compound & case & theory & remark & average distance from the Nb site to its 3 nearest neighbors [Å] \\
\hline
NbSTe & two-dimensional structure, on the lattice of PtSTe & DFT (PBEsol) & doubtful & 2.478 \\